We ran DFT-HSE06 on the (110) surface of Rb2PdF3Br [Amm2] (3.6 Å film) (remark: doubtful: the cells may differ in a second way, such as a distortion that only some of them made, so their differences needn't come from the stated change) and found that its electron affinity χ is 2.19 eV.
We ran DFT-r2SCAN on the (11-20) surface of Mg2HgZnS4 [P3m1] (4.0 Å film) and found that its electron affinity χ is 3.50 eV.
When a (010)-oriented surface of CuIn₂Se₃Cl [Cm, #8] (10.2 Å film) is calculated with DFT-PBEsol, the electron affinity χ is 4.57 eV.
We ran DFT-PBEsol on a (101̄0)-oriented surface of MgCd₃Zn₂S₆ [P31m, #157] (12.0 Å film) and found that its electron affinity χ is 4.10 eV.